According to r2SCAN+rVV10, CuNbTe$_2$ (space group P2$_1$/m) has a density ρ of 7.67 g cm⁻³, a signed distance to the hull of all other phases (positive above) of 4 meV/atom, an energy of cohesion of 4.38 eV atom⁻¹ and a density of states at the Fermi energy of 0.33 per eV per atom.
According to r2SCAN+rVV10, Hf$_2$ZrGeO$_8$ (space group I$\bar{4}$2m) has an incompressibility of 229 GPa.
At the r2SCAN+U level, copper(II) chromate (space group Cmcm) shows a V/N of 11.8 Å^3/atom.
At the r2SCAN level, a (121)-oriented surface of MnRh$_4$ (space group I4/m) shows a WF of 4.88 eV.